First-principles data

Crystal; Space group; System; Theory; Result
ordered In0.5Ga0.5P (11-20) surface; P3m1, no. 156; t_film = 8.0 Å; DFT (LDA); conduction band minimum below the vacuum level 3.9 eV
ZrHf3O8; C222; -; MACE-MPA-0 (machine-learned potential); "modulus of rigidity (Hill average) 42.57 GPa; polycrystalline Young's modulus (Hill) 117.4 GPa; max. Γ phonon freq. (computed cell) 702.2 cm^-1; νH 0.379; polycrystalline longitudinal elastic wave velocity vl 5.502 km/s; isotropic aggregate VS 2.426 km/s"